Calculated properties

1. AlGaZn in P4mm: PBEsol heat of formation 0.08 eV per atom
2. W3GeSi5 in Cm: revTPSS (remark: doubtful: it includes the strain energy of another functional's geometry) heat of formation -0.42 eV per atom
3. Co6Cr5Ni6Pr2 in R-3m: PBE heat of formation 0.00 eV per atom
4. As2In4PSb in Pmm2: r2SCAN (remark: doubtful: it includes the strain energy of another functional's geometry) heat of formation -0.33 eV per atom
5. LiGaSe2 in Pna21: LDA heat of formation -0.92 eV per atom
6. Br2CaH2K2 in P4/mmm: MS2 (remark: doubtful: it includes the strain energy of another functional's geometry) heat of formation -1.26 eV per atom
7. Au14BiEu3 in P3m1: PBE+U heat of formation -0.43 eV per atom
8. Ir3O8 in Cmmm: PBE heat of formation -0.44 eV per atom